Calculated properties

formula, space group, case, observed, method, remark, result
RbK3Cu2As2, Pm, "Zn(Cu), site fraction 1/8", -, HSE06, doubtful, total spin magnetic moment of the cell 0.000 μ_B; highest spin moment of any atom 0.000 μ_B
Al4CN2O, I-42m, "V(O)^0, 40-atom simulation cell", -, DD-RSH-CAM, -, theoretical widest gap in the density of states around E_F 3.246 eV; theoretical energy of the lowest unoccupied state relative to the highest occupied state 3.246 eV
ferroelectric LiNbO3, R3c, "As(O), site fraction 1/24", "undoped LiNbO3 (trigonal, R3c): band gap = 4.0 eV", r2SCAN+rVV10, "doubtful: the cells may differ in a second way, such as a distortion that only some of them made, so their differences needn't come from the stated change", theoretical widest gap in the density of states around E_F 1.550 eV; theoretical energy of the lowest unoccupied state relative to the highest occupied state 0.000 eV
RuNi2Cu2Al5, -, "thin (110)-oriented layer, ~8 Å thick, indexed on the ordered crystal's axes", -, r2SCAN, -, work function 4.8 eV
Zr6CoSe2, P31m, "V(Se)^0, 27-atom simulation cell", -, PBEsol, -, average displacement of first-nearest-neighbor atoms away from the defect site 0.019 Å; displacement d_max of the most displaced host atom 0.064 Å
Ba6Pt2Au, P-31m, "V(Pt)^0, 27-atom simulation cell", -, PBEsol, -, density of states within about 0.4 eV of the Fermi energy 0.731 states/eV per atom
(110) Ca3Mg2Ag surface, P4/mmm, d_slab = 7.9 Å, -, HSE06, -, density of states within about 0.2 eV of the Fermi energy 0.643 states/eV per atom
IrPTe, P2_13, "P(Ir)^0, 24-atom simulation cell", -, HSE06, -, theoretical widest gap in the density of states around E_F 0.536 eV; theoretical energy of the lowest unoccupied state relative to the highest occupied state 0.269 eV
HfNi2Si2, I4/mmm, "Sb(Ni), site fraction 1/10", -, HSE06, -, density of states within about 0.4 eV of the Fermi energy 0.256 states/eV per atom
VCo2Ga3, P4/mmm, "neutral antisite vanadium on the Co sublattice, 24-atom simulation cell", -, r2SCAN, doubtful, density of states within about 0.4 eV of the Fermi energy 0.498 states/eV per atom; spin polarization near E_F 5.09 %; total spin magnetic moment of the cell 7.19 μ_B; highest spin moment of any atom 1.793 μ_B
(11-20) Hf2ZrVN4 surface, R3m, d_slab = 4.7 Å, -, r2SCAN, -, work function 3.2 eV
Sc2HfRu3, P-3m1, "Cu(Ru) (next to 1 Hf and 7 Sc), site fraction 1/18", -, r2SCAN+rVV10, -, density of states within about 0.4 eV of the Fermi energy 0.508 states/eV per atom